First-principles data

We ran GGA-PBEsol on the band of the antisymmetric C-H stretch of CH3 bonded to Al (2 modes per cell) at the reacting site after the step AlHMe2 → AlMe2* + H* on Mo(110) with no preadsorbed species (1.1 nm² supercell) (remark: not checked against measurements; the product may have lower forms) and found that its absolute IR intensity A per cell (E-field perpendicular to the surface) is 0.4 km/mol.